Computed values

rhombohedral LaAlO3 [R-3c], interstitial Cl, in the lowest form on its migration path
functional: DFT-HSE06
remark: rough, as the host's stress is far from linear; a rival form or path lies close; depends on the cell's size; not checked against measurements
minimum principal component of the elastic dipole tensor, charge state +1, Fermi level at the valence band maximum (positive for expansion): 21.2 eV
middle principal elastic dipole moment at charge +1, Fermi level at VBM (sign convention: positive expands the crystal): 31.1 eV
P_max(q = +1, EF = E_VBM), largest eigenvalue of the elastic dipole tensor (positive = expansion): 49.6 eV

cubic CaF2 (calcium fluoride) [Fm-3m], H(i) defect, most stable geometry for each charge state
functional: DFT-r2SCAN
remark: not checked against measurements
minimum principal component of the elastic dipole tensor, charge state +1, Fermi level at the valence band maximum (positive for expansion): 1.1 eV
middle principal elastic dipole moment at charge +1, Fermi level at VBM (sign convention: positive expands the crystal): 2.0 eV
P_max(q = +1, EF = E_VBM), largest eigenvalue of the elastic dipole tensor (positive = expansion): 7.6 eV

monoclinic HfO2, C(O)-Si(Hf) complex, most stable geometry for each charge state
functional: DFT-r2SCAN
remark: the supercell may bias an open shell's anisotropy; not checked against measurements
minimum principal component of the elastic dipole tensor, charge state +3, Fermi level at the valence band maximum (positive for expansion): -4.6 eV
middle principal elastic dipole moment at charge +3, Fermi level at VBM (sign convention: positive expands the crystal): 0.9 eV
P_max(q = +3, EF = E_VBM), largest eigenvalue of the elastic dipole tensor (positive = expansion): 8.0 eV

GaN (gallium nitride), Ge(N) defect, most stable geometry for each charge state
functional: DD-r²SCAN
remark: not checked against measurements
lowest principal value of the force dipole tensor at defect charge q = 0 (positive when it dilates the crystal): 18.2 eV
middle principal value of the elastic dipole tensor Pij at q = 0 (positive = expands the crystal): 25.0 eV
maximum eigenvalue of the elastic dipole tensor Pij for q = 0 (positive = expansive): 27.1 eV

θ-Al2O3 [C2/m], Na(i) defect, in the lowest-energy configuration along its migration path
functional: DFT-PBEsol
remark: a rival form or path lies close; not checked against measurements
minimum principal component of the elastic dipole tensor, charge state +1, Fermi level at the valence band maximum (positive for expansion): 3.3 eV
middle principal elastic dipole moment at charge +1, Fermi level at VBM (sign convention: positive expands the crystal): 15.8 eV
P_max(q = +1, EF = E_VBM), largest eigenvalue of the elastic dipole tensor (positive = expansion): 20.4 eV

hexagonal La2O3, Zn(i) defect, in the lowest-energy configuration along its migration path
functional: DFT-PBEsol
remark: not checked against measurements
lowest principal value of the force dipole tensor at defect charge q = 0 (positive when it dilates the crystal): 5.4 eV
middle principal value of the elastic dipole tensor Pij at q = 0 (positive = expands the crystal): 11.3 eV
maximum eigenvalue of the elastic dipole tensor Pij for q = 0 (positive = expansive): 11.7 eV

anatase (O2Ti), Ni(Ti) defect, most stable geometry for each charge state
functional: DFT-HSE06
remark: the supercell may bias an open shell's anisotropy; not checked against measurements
minimum principal component of the elastic dipole tensor, charge state -1, Fermi level at the valence band maximum (positive for expansion): -5.0 eV
middle principal elastic dipole moment at charge -1, Fermi level at VBM (sign convention: positive expands the crystal): 2.0 eV
P_max(q = -1, EF = E_VBM), largest eigenvalue of the elastic dipole tensor (positive = expansion): 2.0 eV

InP (indium phosphide), P(In)-H(i) complex, most stable geometry for each charge state
functional: DFT-r2SCAN
minimum principal component of the elastic dipole tensor, charge state +1, Fermi level at the valence band maximum (positive for expansion): -4.3 eV
middle principal elastic dipole moment at charge +1, Fermi level at VBM (sign convention: positive expands the crystal): -4.3 eV
P_max(q = +1, EF = E_VBM), largest eigenvalue of the elastic dipole tensor (positive = expansion): 5.9 eV

θ-TaN [P-6m2], Cd on Ta's site
functional: DFT-PBEsol
remark: not checked against measurements
algebraically smallest eigenvalue of Pij, the elastic dipole tensor (positive if the crystal expands): 2.1 eV
P2, elastic dipole tensor eigenvalue with P1 ≤ P2 ≤ P3 (positive for expansion): 10.3 eV
largest eigenvalue of the defect force-dipole tensor (positive when the defect expands the lattice): 10.3 eV

cassiterite (O2Sn), F(O)-V(O) complex, in the lowest-energy configuration along its migration path
functional: DFT-HSE06
remark: the pair may not be bound; a rival form or path lies close; not checked against measurements
minimum principal component of the elastic dipole tensor, charge state +3, Fermi level at the valence band maximum (positive for expansion): -13.1 eV
middle principal elastic dipole moment at charge +3, Fermi level at VBM (sign convention: positive expands the crystal): 9.6 eV
P_max(q = +3, EF = E_VBM), largest eigenvalue of the elastic dipole tensor (positive = expansion): 17.0 eV

β-Ga2O3, As(Ga) defect, most stable geometry for each charge state
functional: DD-r²SCAN
remark: not checked against measurements
lowest principal value of the force dipole tensor at defect charge q = 0 (positive when it dilates the crystal): 8.4 eV
middle principal value of the elastic dipole tensor Pij at q = 0 (positive = expands the crystal): 11.9 eV
maximum eigenvalue of the elastic dipole tensor Pij for q = 0 (positive = expansive): 14.0 eV

monoclinic O2Zr, Pd(Zr) defect, most stable geometry for each charge state
functional: DFT-r2SCAN
remark: the supercell may bias an open shell's anisotropy; not checked against measurements
minimum principal component of the elastic dipole tensor, charge state -1, Fermi level at the valence band maximum (positive for expansion): -1.9 eV
middle principal elastic dipole moment at charge -1, Fermi level at VBM (sign convention: positive expands the crystal): 3.6 eV
P_max(q = -1, EF = E_VBM), largest eigenvalue of the elastic dipole tensor (positive = expansion): 7.4 eV

β-N4Si3, Al(Si)-V(N) complex, most stable geometry for each charge state
functional: DFT-r2SCAN
remark: the supercell may bias an open shell's anisotropy; not checked against measurements
minimum principal component of the elastic dipole tensor, charge state -1, Fermi level at the valence band maximum (positive for expansion): -4.5 eV
middle principal elastic dipole moment at charge -1, Fermi level at VBM (sign convention: positive expands the crystal): 4.3 eV
P_max(q = -1, EF = E_VBM), largest eigenvalue of the elastic dipole tensor (positive = expansion): 9.6 eV

CuAu-I ordered As2GaIn, V(Ga) defect, ordered alloy, lowest-energy configuration for each charge state
functional: DFT-r2SCAN
remark: the spin is unsure; not checked against measurements
minimum principal component of the elastic dipole tensor, charge state -1, Fermi level at the valence band maximum (positive for expansion): -7.8 eV
middle principal elastic dipole moment at charge -1, Fermi level at VBM (sign convention: positive expands the crystal): -6.0 eV
P_max(q = -1, EF = E_VBM), largest eigenvalue of the elastic dipole tensor (positive = expansion): -2.9 eV

AlN (aluminum nitride), C(Al) defect, most stable geometry for each charge state
functional: DFT-r2SCAN
remark: not checked against measurements
minimum principal component of the elastic dipole tensor, charge state +1, Fermi level at the valence band maximum (positive for expansion): -19.7 eV
middle principal elastic dipole moment at charge +1, Fermi level at VBM (sign convention: positive expands the crystal): -19.7 eV
P_max(q = +1, EF = E_VBM), largest eigenvalue of the elastic dipole tensor (positive = expansion): -9.4 eV

monoclinic InGaZnO4 (indium gallium zinc oxide) [P2/m], V(O)-V(O) complex, cations ordered, energetically most favourable configuration at each charge
functional: DFT-r2SCAN
remark: not checked against measurements
minimum principal component of the elastic dipole tensor, charge state +2, Fermi level at the valence band maximum (positive for expansion): -7.2 eV
middle principal elastic dipole moment at charge +2, Fermi level at VBM (sign convention: positive expands the crystal): 7.0 eV
P_max(q = +2, EF = E_VBM), largest eigenvalue of the elastic dipole tensor (positive = expansion): 14.5 eV

Si, B(Si)-Si(i) complex, most stable geometry for each charge state
functional: DFT-r2SCAN
minimum principal component of the elastic dipole tensor, charge state +1, Fermi level at the valence band maximum (positive for expansion): -3.8 eV
middle principal elastic dipole moment at charge +1, Fermi level at VBM (sign convention: positive expands the crystal): -1.4 eV
P_max(q = +1, EF = E_VBM), largest eigenvalue of the elastic dipole tensor (positive = expansion): -1.4 eV

3C-CSi, O(C)-P(Si) complex, most stable geometry for each charge state
functional: DFT-r2SCAN
remark: the pair may not be bound; not checked against measurements
minimum principal component of the elastic dipole tensor, charge state +2, Fermi level at the valence band maximum (positive for expansion): -7.3 eV
middle principal elastic dipole moment at charge +2, Fermi level at VBM (sign convention: positive expands the crystal): -7.3 eV
P_max(q = +2, EF = E_VBM), largest eigenvalue of the elastic dipole tensor (positive = expansion): 13.7 eV

MnP-type NiSi [Pnma], Co on Ni's site
functional: RPBE
remark: not checked against measurements
algebraically smallest eigenvalue of Pij, the elastic dipole tensor (positive if the crystal expands): -1.9 eV
P2, elastic dipole tensor eigenvalue with P1 ≤ P2 ≤ P3 (positive for expansion): -1.6 eV
largest eigenvalue of the defect force-dipole tensor (positive when the defect expands the lattice): 0.1 eV

cubic O3Y2, F(O)-H(i) complex, most stable geometry for each charge state
functional: DFT-r2SCAN
remark: the pair may not be bound; not checked against measurements
minimum principal component of the elastic dipole tensor, charge state +2, Fermi level at the valence band maximum (positive for expansion): 2.4 eV
middle principal elastic dipole moment at charge +2, Fermi level at VBM (sign convention: positive expands the crystal): 4.7 eV
P_max(q = +2, EF = E_VBM), largest eigenvalue of the elastic dipole tensor (positive = expansion): 6.3 eV

bixbyite In2O3 [Ia-3], O(i)-O(i) complex, most stable geometry for each charge state
functional: DFT-HSE06
remark: the supercell may bias an open shell's anisotropy; not checked against measurements
minimum principal component of the elastic dipole tensor, charge state +1, Fermi level at the valence band maximum (positive for expansion): 13.6 eV
middle principal elastic dipole moment at charge +1, Fermi level at VBM (sign convention: positive expands the crystal): 19.4 eV
P_max(q = +1, EF = E_VBM), largest eigenvalue of the elastic dipole tensor (positive = expansion): 25.2 eV

α-quartz O2Si, Nb(Si) defect, most stable geometry for each charge state
functional: DFT-HSE06
remark: not checked against measurements
minimum principal component of the elastic dipole tensor, charge state +1, Fermi level at the valence band maximum (positive for expansion): -0.4 eV
middle principal elastic dipole moment at charge +1, Fermi level at VBM (sign convention: positive expands the crystal): 3.2 eV
P_max(q = +1, EF = E_VBM), largest eigenvalue of the elastic dipole tensor (positive = expansion): 5.4 eV

alpha-Ti, Ni(Ti) defect
functional: DFT-r2SCAN
remark: the same calculation in PBEsol missed its lab check
algebraically smallest eigenvalue of Pij, the elastic dipole tensor (positive if the crystal expands): -7.1 eV
P2, elastic dipole tensor eigenvalue with P1 ≤ P2 ≤ P3 (positive for expansion): -6.0 eV
largest eigenvalue of the defect force-dipole tensor (positive when the defect expands the lattice): -6.0 eV

AlAs (aluminum arsenide), C(As)-H(i) complex, most stable geometry for each charge state
functional: DFT-r2SCAN
remark: not checked against measurements
lowest principal value of the force dipole tensor at defect charge q = 0 (positive when it dilates the crystal): -8.9 eV
middle principal value of the elastic dipole tensor Pij at q = 0 (positive = expands the crystal): -8.9 eV
maximum eigenvalue of the elastic dipole tensor Pij for q = 0 (positive = expansive): -1.7 eV

zinc-blende GeSi, B(Si)-V(Si) complex, ordered alloy, lowest-energy configuration for each charge state
functional: DFT-HSE06
remark: not checked against measurements
lowest principal value of the force dipole tensor at defect charge q = 0 (positive when it dilates the crystal): -19.6 eV
middle principal value of the elastic dipole tensor Pij at q = 0 (positive = expands the crystal): -11.1 eV
maximum eigenvalue of the elastic dipole tensor Pij for q = 0 (positive = expansive): -8.2 eV

wurtzite BeO, V(O) defect, most stable geometry for each charge state
functional: DFT-HSE06
remark: not checked against measurements
minimum principal component of the elastic dipole tensor, charge state +1, Fermi level at the valence band maximum (positive for expansion): 0.5 eV
middle principal elastic dipole moment at charge +1, Fermi level at VBM (sign convention: positive expands the crystal): 0.5 eV
P_max(q = +1, EF = E_VBM), largest eigenvalue of the elastic dipole tensor (positive = expansion): 6.2 eV

θ-CuAl2 [I4/mcm], Ti on Al's site
functional: DFT-PBEsol
remark: not checked against measurements
algebraically smallest eigenvalue of Pij, the elastic dipole tensor (positive if the crystal expands): -2.0 eV
P2, elastic dipole tensor eigenvalue with P1 ≤ P2 ≤ P3 (positive for expansion): -0.1 eV
largest eigenvalue of the defect force-dipole tensor (positive when the defect expands the lattice): 0.6 eV

ZrSiO4 [I41/amd], Y on Zr's site, in its lowest form at each charge
functional: HSEsol
remark: the supercell may bias an open shell's anisotropy; not checked against measurements
lowest principal value of the force dipole tensor at defect charge q = 0 (positive when it dilates the crystal): 10.7 eV
middle principal value of the elastic dipole tensor Pij at q = 0 (positive = expands the crystal): 13.6 eV
maximum eigenvalue of the elastic dipole tensor Pij for q = 0 (positive = expansive): 16.6 eV

Ge, H(i)-H(i) complex, most stable geometry for each charge state
functional: DD-r²SCAN
lowest principal value of the force dipole tensor at defect charge q = 0 (positive when it dilates the crystal): 2.8 eV
middle principal value of the elastic dipole tensor Pij at q = 0 (positive = expands the crystal): 3.1 eV
maximum eigenvalue of the elastic dipole tensor Pij for q = 0 (positive = expansive): 3.1 eV

C [Fd-3m], As on C's site next to interstitial H, in its lowest form at each charge
functional: DFT-HSE06
remark: the pair may not be bound
minimum principal component of the elastic dipole tensor, charge state +1, Fermi level at the valence band maximum (positive for expansion): 34.7 eV
middle principal elastic dipole moment at charge +1, Fermi level at VBM (sign convention: positive expands the crystal): 37.2 eV
P_max(q = +1, EF = E_VBM), largest eigenvalue of the elastic dipole tensor (positive = expansion): 66.7 eV

HfSiO4 [I41/amd], vacancy of Si, in its lowest form at each charge
functional: DD-r²SCAN
remark: the same atoms are lower as another defect; the supercell may bias an open shell's anisotropy; not checked against measurements
lowest principal value of the force dipole tensor at defect charge q = 0 (positive when it dilates the crystal): -3.1 eV
middle principal value of the elastic dipole tensor Pij at q = 0 (positive = expands the crystal): 7.1 eV
maximum eigenvalue of the elastic dipole tensor Pij for q = 0 (positive = expansive): 13.5 eV

tetragonal GeO2, Ru(i) defect, in the lowest-energy configuration along its migration path
functional: DFT-PBEsol
remark: a rival form or path lies close; not checked against measurements
minimum principal component of the elastic dipole tensor, charge state +2, Fermi level at the valence band maximum (positive for expansion): 17.1 eV
middle principal elastic dipole moment at charge +2, Fermi level at VBM (sign convention: positive expands the crystal): 19.6 eV
P_max(q = +2, EF = E_VBM), largest eigenvalue of the elastic dipole tensor (positive = expansion): 41.0 eV